Calculated properties

Compound  Space group  System  Theory  Remark  ²⁷Al nuclear quadrupole coupling constant (NQCC) [MHz]  net spin within the atom's Voronoi cell [electrons]
AlN  -  beryllium–zinc defect pair (BeAl–ZnAl), charge +1, spin 3/2, about Cs symmetry, nucleus: Al with 4 N at 1.87 to 1.90 Å, 1.89 Å from the atom with the most spin, mean of 2 alike  DD-PBE0 on HSE06 geometries  a lower, rearranged state exists; a state with opposed spins is lower; the ground state is unsure  4.82  -0.002
α-Al2O3  R-3c, #167  calcium–hafnium defect pair (CaAl–HfAl), charge -1, spin 1/2, about C3 symmetry, nucleus: Al with 6 O at 1.81 to 2.01 Å, 2.9 Å from the atom with the most spin, mean of 3 alike  r2SCAN on HSE06 geometries  -  4.44  0.003